We ran MACE-MPA-0 (machine-learned potential) on Ti2LaKO6 (space group C2/m, #12) and found that its enthalpy of formation is -3.2 eV/atom.

We ran PET-OMat-S (machine-learned potential) on In2SrP2 (space group R-3m, #166) and found that its enthalpy of formation is -0.6 eV/atom.

When Pb3SrSe4 (space group Cmmm, #65) is calculated with HSE06, the enthalpy of formation is -1.0 eV/atom.

We ran PET-OMat-S (machine-learned potential) on Sn3NiLa2 (space group Pmm2, #25) and found that its enthalpy of formation is -0.6 eV/atom.

When Ta3Nb3MoW2Mn3 (space group Imm2) is calculated with r2SCAN, the enthalpy of formation is 0.0 eV/atom.

We ran PET-MAD-S 1.6 (machine-learned potential) on K5NCl2 (space group R-3m, #166) and found that its enthalpy of formation is -0.9 eV/atom.

We ran vdW-DF3-opt2 on HgAlSF (space group P3m1) and found that its enthalpy of formation is -1.6 eV/atom.

When Sr2Ag3Al (space group Cm) is calculated with N12, the enthalpy of formation is -0.2 eV/atom.